Computed values

Compound  Space group  Functional  Stiffness matrix element C44 [GPa]  Maximum phonon frequency at Γ (simulation cell) [cm^-1]
RbAu3PBr  P3m1  SevenNet-l3i5 (machine-learned potential)  7.58  309.6